Calculated properties

At the DFT-LDA level, Mg2Au2Ag3 (C2/m) shows a DOS within ~0.2 eV of EF of 0.265 states/eV per atom.
At the vdW-DF2 level, the (110) surface of Y5PdAl4 (P4/mmm) (7.5 Å film) shows a DOS within ~0.2 eV of EF of 1.097 states/eV per atom.